Simulation summary

Task: estimate the GGA-PBEsol result for Nb2AsP (Cm) (+1% uniaxial strain along [001]).
Answer: atomic volume 16 Å3/atom

Q: What does GFN1-xTB (tight binding) give for InGaP2 (P3m1)?
A: The atomic volume is 24 Å3/atom.

Q: What does GGA-PBEsol give for ordered SnSe0.2Te0.8 (R-3m) ((0001) plane strained biaxially by +0.5%)?
A: The atomic volume is 30 Å3/atom.

Q: What does r²SCAN give for Mg3Zn2CdO6 (Pm)?
A: The atomic volume is 13 Å3/atom.

Task: estimate the SevenNet-0 (machine-learned potential) result for LaInPb (I4_1md).
Answer: atomic volume 32 Å3/atom

Q: What does GGA-PBE give for InAu7O4 (C2/m) ((100) plane strained biaxially by +3%)?
A: The atomic volume is 20 Å3/atom.

Task: estimate the r²SCAN result for In2PSb (R3m) (+0.75% uniaxial strain along [0001]).
Answer: atomic volume 30 Å3/atom

Q: What does GGA-PBEsol give for MnNi2CoB2 (Cm)?
A: The atomic volume is 9 Å3/atom.